DFT results

r2SCAN predicts that the CaGe2–AlN(0001) interface has an interface energy of 1.36 J/m².
r2SCAN gives the Os–diamond(100) interface an interface energy of 4.46 J/m².
r2SCAN gives Ta5B6 on 3C-SiC(001) an interface energy of 1.81 J/m².
r2SCAN gives the Zr2Si–AlSb(001) interface an interface energy of 0.64 J/m².
r2SCAN predicts that the Pt7Cu–GaAs(100) interface has an interface energy of -0.17 J/m².
r2SCAN predicts that Pt5Ga3 on Ge(111) has an interface energy of 0.34 J/m².
r2SCAN gives the Ti3SiC2–ZnO(10-10) interface an interface energy of -3.81 J/m².
r2SCAN predicts that the CoGa–InP(110) interface has an interface energy of 0.95 J/m².